Within GGA-PBEsol, monoclinic Hf2FeSi2 (#12) is found to have a formation energy of -0.89 eV/atom.